{"compound": "B substituted for Si in the Σ5 (CSL) (310)[001] symmetric tilt grain boundary of Si (diamond structure)", "system": "substituting on the most compressed Si site, charge -1, one solute atom per 0.94 nm²", "method": "DFT-r2SCAN", "remark": "not checked against measurements; no finite-size charge correction", "solute segregation energy, referenced to a substitutional site in bulk Si (negative values favour segregation) [eV]": -0.19}